Computed values

With r2SCAN, we obtain for Nb2FeRuAs2 (Pm) an elastic constant (C46) of 4.8 GPa.
Calculations on Ca2MnIr4Ga3 (P-4m2, #115) with r2SCAN yield a mean Bader charge (Ca) of 1.45 e, a mean Bader charge (Mn) of 0.73 e, a mean Bader charge (Ir) of -1.25 e and a mean Bader charge (Ga) of 0.46 e.